First-principles data

Q: What does HSE06 hybrid DFT give for tetragonal SiS2?
A: The net moment is 0.00 μB per atom.

Task: estimate the r2SCAN meta-GGA result for Th2MoC2 in P21/m.
Answer: net moment 0.00 μB per atom